Calculations on orthorhombic Ba2PdH4 (space group #62) with r²SCAN+rVV10 yield a density ρ of 5.26 g/cm³ and an E_coh of 3.21 eV atom⁻¹. With r²SCAN, we obtain for rhombohedral Cs6Rb8Si4Te3F24 (space group #166) a density ρ of 3.57 g/cm³, an energy relative to competing phases of 10 meV/atom and an E_coh of 4.24 eV atom⁻¹. Calculations on rhombohedral Ir2Si3S3 (space group #148) with r²SCAN yield a density ρ of 6.89 g/cm³, an energy relative to competing phases of 1 meV/atom and an E_coh of 5.36 eV atom⁻¹. Calculations on MgCoP (space group Pnma) with r²SCAN yield a density ρ of 4.87 g/cm³, an E_coh of 3.84 eV atom⁻¹ and an electronic density of states at the Fermi level N(E_F) of 0.419 per eV per atom.